When LiB4Ge (space group Pmmm) is calculated with DFT (PBE), the energy of formation is 0.23 eV per atom. We ran DFT (PBEsol) on Na2PNO6 (space group No. 6) and found that its energy of formation is -1.49 eV per atom. When Al2YLaO6 (space group No. 155) is calculated with r2SCAN meta-GGA (remark: doubtful: it includes the strain energy of another functional's geometry), the energy of formation is -3.66 eV per atom. We ran DFT (PBE) on Al2Co (space group No. 164) and found that its energy of formation is -0.22 eV per atom. Measurements on Na2SiO3 (Cmc21) find a formation enthalpy of -1528 kJ/mol (crystalline state). We ran DFT (PBE) on Na2SiO3 (space group No. 36) (remark: doubtful: it includes the strain energy of another functional's geometry) and found that its energy of formation is -2.34 eV per atom. When SnRuSr2O6 (space group No. 87) is calculated with DFT (PBEsol), the energy of formation is -2.06 eV per atom. When WNbGeSi3 (space group No. 38) is calculated with DFT (PBE), the energy of formation is -0.29 eV per atom. We ran revTPSS on LaZn2SbO6 (space group No. 148) (remark: doubtful: it includes the strain energy of another functional's geometry) and found that its energy of formation is -1.99 eV per atom. We ran vdW-DF-cx on Li2PbPBi (space group No. 99) and found that its energy of formation is -0.15 eV per atom. We ran DFT-LDA on SnCdO2 (space group No. 99) (remark: doubtful: it includes the strain energy of another functional's geometry) and found that its energy of formation is -1.17 eV per atom. When ordered Hg0.5Zn0.5S (space group No. 186) is calculated with vdW-DF2, the energy of formation is -0.59 eV per atom. When CdTl2Se2O6 (space group No. 166) is calculated with revPBE (remark: doubtful: it includes the strain energy of another functional's geometry), the energy of formation is -0.81 eV per atom. We ran DFT (PBE) on Co12TaTi3 (space group No. 166) (remark: doubtful: it includes the strain energy of another functional's geometry) and found that its energy of formation is -0.16 eV per atom. We ran r2SCAN meta-GGA on Mg4S2SeTe (space group No. 156) (remark: doubtful: it includes the strain energy of another functional's geometry) and found that its energy of formation is -1.43 eV per atom. We ran PET-OMAD-S (machine-learned potential) on TaSi2CGe2 (space group No. 8) and found that its energy of formation is 0.29 eV per atom. When Li8GeO6 (space group No. 148) is calculated with DFT (PBE) (remark: doubtful: it includes the strain energy of another functional's geometry), the energy of formation is -1.83 eV per atom. We ran MACE-MPA-0 (machine-learned potential) on Hf2W2S3Te5 (space group No. 6) (remark: doubtful: it includes the strain energy of another functional's geometry) and found that its energy of formation is -0.58 eV per atom. We ran PET-MAD-S 1.6 (machine-learned potential) on ZrIn3 (space group Pm-3m) and found that its energy of formation is -0.31 eV per atom. We ran r2SCAN meta-GGA on ordered Zr0.8Ti0.2O2 (space group No. 71) and found that its energy of formation is -3.54 eV per atom. When Al3PAs2 (space group P3m1) is calculated with PBE+D3(BJ), the energy of formation is -0.46 eV per atom. We ran r2SCAN meta-GGA on B2 AuLi (remark: doubtful: it includes the strain energy of another functional's geometry) and found that its energy of formation is -0.53 eV per atom. We ran r2SCAN meta-GGA on a two-dimensional crystal of GeSb2Te4 (remark: doubtful: it includes the strain energy of another functional's geometry) and found that its energy of formation is -0.07 eV per atom. We ran PET-MAD-S 1.6 (machine-learned potential) on YScN2 (space group P4/mmm) and found that its energy of formation is -2.02 eV per atom. Experimentally, HfC (Fm-3m) has a formation enthalpy of -230.1 kJ/mol (298 K). When HfC (space group No. 194) (starting prototype: wurtzite) is calculated with DFT-LDA (remark: doubtful: it includes the strain energy of another functional's geometry), the energy of formation is -0.73 eV per atom. We ran DFT-LDA on Fe8WMoNb2 (space group No. 156) (remark: doubtful: it includes the strain energy of another functional's geometry) and found that its energy of formation is -0.22 eV per atom. We ran rev-vdW-DF2 on AlB4N4P (space group Cm) and found that its energy of formation is -0.74 eV per atom. We ran DFT (PBE) on HfGeO4 (space group No. 109) and found that its energy of formation is -2.46 eV per atom. We ran AM05 on Pt5CoGeSi5 (space group No. 6) (remark: doubtful: it includes the strain energy of another functional's geometry) and found that its energy of formation is -0.63 eV per atom. We ran vdW-DF on SnHf2Se6 (space group No. 164) and found that its energy of formation is -1.05 eV per atom. We ran SevenNet-l3i5 (machine-learned potential) on Cu2NF (space group No. 115) and found that its energy of formation is -0.10 eV per atom. We ran DFT-LDA on TiSi3Ge4 (space group No. 215) and found that its energy of formation is 0.25 eV per atom. When AgMgCaN (space group No. 216) is calculated with PET-OMat-S (machine-learned potential), the energy of formation is 0.22 eV per atom.